We ran r²SCAN on CaHgO₂ [R-3m] and found that its compression modulus is 77 GPa.
We ran r²SCAN+rVV10 on Cs₂Sc₄O₇ [P-31m] and found that its compression modulus is 115 GPa.
We ran r²SCAN on ScPt₅ [Cmmm] and found that its compression modulus is 231 GPa.
When cryolite-type Na₃ScCl₆ is calculated with r²SCAN+rVV10, the compression modulus is 27 GPa.
We ran r²SCAN+rVV10 on TlGe₂PH₄Cl₆ [P2₁] and found that its compression modulus is 13 GPa.
We ran r²SCAN on Gd2Fe2I [P63/mmc] and found that its compression modulus is 35 GPa.
When Cs₂Ba₂SrO₄ [P-3m1] is calculated with r²SCAN+rVV10, the compression modulus is 35 GPa.
We ran r²SCAN on Pb2BeSi2O7 [C2/c] and found that its compression modulus is 92 GPa.
When Ti₁₃Si₃B₂₀ [P-6m2] is calculated with r²SCAN, the compression modulus is 225 GPa.
We ran r²SCAN+U on YBi₃O₆ [I-42m] and found that its compression modulus is 64 GPa.
When ordered W₀.₆Mo₀.₄O₃ [R3c] is calculated with r²SCAN+U+rVV10, the compression modulus is 47 GPa.
When Sc₂Sn₃Cl₁₂ [Pm] is calculated with r²SCAN+rVV10, the compression modulus is 15 GPa.
We ran r²SCAN on TiCd₃ [P6₃/mmc] and found that its compression modulus is 72 GPa.
When ordered Ta₀.₅Nb₀.₅C [P6₃/mmc] is calculated with r²SCAN, the compression modulus is 325 GPa.
When CsMg4B3N6 [C2/m] is calculated with r²SCAN, the compression modulus is 76 GPa.
When IrAu₁₅Al₃₂ [Im-3m] is calculated with r²SCAN, the compression modulus is 120 GPa.